DFT results

According to r²SCAN+D3(BJ), Sn$_3$GeS$_2$Se$_6$ [P3m1, trigonal] (under biaxial strain of -1.6% in the (0001) plane) (remark: without LO-TO splitting) has a top optical phonon of 344 cm⁻¹.
According to r2SCAN meta-GGA, barium nickel trioxide [P6$_3$mc, hexagonal] (under biaxial strain of +2% in the (0001) plane) (remark: doubtful; without LO-TO splitting) has a top optical phonon of 641 cm⁻¹.
According to DFT-LDA, BiSbAs$_2$ [R3m, rhombohedral] (-1% axial strain in the [1-100] direction) (remark: without LO-TO splitting) has a top optical phonon of 213 cm⁻¹.
According to r2SCAN meta-GGA, Sc4As3S [Cmmm] (remark: without LO-TO splitting) has a top optical phonon of 288 cm⁻¹.
At the PET-OMat-S (machine-learned potential) level, ScCo2Sn [Fm-3m] (remark: without LO-TO splitting) shows a top optical phonon of 258 cm⁻¹.
According to r2SCAN meta-GGA, Na$_3$TeO$_3$F$_3$ [R3, rhombohedral] (P = 6 GPa) (remark: without LO-TO splitting) has a top optical phonon of 826 cm⁻¹.
At the DFT (PBEsol) level, InAl4P5 [R3m] (+0.5% biaxial strain in the (0001) plane) (remark: without LO-TO splitting) shows a top optical phonon of 463 cm⁻¹.
At the r²SCAN+D3(BJ) level, Bi$_3$SbSe$_2$Te$_4$ [R3m, rhombohedral] (+0.75% axial strain in the [1-100] direction) (remark: without LO-TO splitting) shows a top optical phonon of 174 cm⁻¹.
According to PET-OMAD-S (machine-learned potential), Cd$_2$SnSiAs$_4$ [I-4, tetragonal] (remark: without LO-TO splitting) has a top optical phonon of 366 cm⁻¹.
At the MACE-MPA-0 (machine-learned potential) level, Mg$_2$Pd$_3$Zn [P4/mmm, tetragonal] (remark: doubtful: it relaxed to a cell whose proportions differ from the given one's by over 8%; without LO-TO splitting) shows a top optical phonon of 271 cm⁻¹.
According to MACE-MPA-0 (machine-learned potential), ReMo$_2$Mn [F-43m, cubic] (remark: not the ground state; without LO-TO splitting) has a top optical phonon of 202 cm⁻¹.
At the r2SCAN meta-GGA level, RbKZnSn [P2$_1$/m, monoclinic] (under biaxial strain of +1.2% in the (001) plane) (remark: without LO-TO splitting) shows a top optical phonon of 237 cm⁻¹.
According to r2SCAN meta-GGA, Ag$_2$GaBS$_4$ [I-4, tetragonal] (remark: without LO-TO splitting) has a top optical phonon of 603 cm⁻¹.
At the PET-MAD-S 1.6 (machine-learned potential) level, LiYRhSb [F-43m, cubic] (remark: without LO-TO splitting) shows a top optical phonon of 311 cm⁻¹.
According to DFT (PBEsol), MgSc$_2$Pd$_3$ [P4/mmm, tetragonal] (P = 10 GPa) (remark: without LO-TO splitting) has a top optical phonon of 326 cm⁻¹.
At the r2SCAN meta-GGA level, Ba$_2$Tl$_2$O$_5$ [Ima2, orthorhombic] (remark: without LO-TO splitting) shows a top optical phonon of 580 cm⁻¹.